First-principles data

- Ti5Si2Sb (I4/mcm), interstitial Al: r2SCAN meta-GGA binding energy of a single interstitial Al atom -2.43 eV, voltage on addition of one Al atom -0.81 V, effective volume of one added aluminum atom 17.9 Å³, change in the cell's net magnetic moment due to a single aluminum interstitial 0.17 μ_B
- monoclinic Pt3Si, Al at an interstitial site: r2SCAN meta-GGA (remark: with the framework broken) binding energy of a single interstitial Al atom -0.60 eV
- Pt8RhRe2 (C2/m), Al at an interstitial site: r2SCAN meta-GGA (remark: with the framework broken) binding energy of a single interstitial Al atom -1.52 eV
- Ta4N5 (I4/m), Al at an interstitial site: r2SCAN meta-GGA (remark: sensitive to the k-mesh) binding energy of a single interstitial Al atom -0.71 eV, voltage on addition of one Al atom -0.24 V
- Hf4CN3 (R-3m), Al at an interstitial site: r2SCAN meta-GGA (remark: with one N atom pushed out of its site, with the framework broken) binding energy of a single interstitial Al atom -7.95 eV
- Zr3O (R-3c), Al at an interstitial site: r2SCAN meta-GGA binding energy of a single interstitial Al atom -2.82 eV, voltage on addition of one Al atom -0.94 V, effective volume of one added aluminum atom 20.4 Å³, change in the cell's net magnetic moment due to a single aluminum interstitial 0.00 μ_B
- HfPd6Sn (P4/mmm), interstitial Al: r2SCAN meta-GGA binding energy of a single interstitial Al atom -1.45 eV, voltage on addition of one Al atom -0.48 V, effective volume of one added aluminum atom 22.0 Å³, change in the cell's net magnetic moment due to a single aluminum interstitial 0.00 μ_B
- MgZr4N5 (I4/m), interstitial Al: r2SCAN meta-GGA binding energy of a single interstitial Al atom -7.51 eV, voltage on addition of one Al atom -2.50 V, effective volume of one added aluminum atom 17.1 Å³, change in the cell's net magnetic moment due to a single aluminum interstitial 0.00 μ_B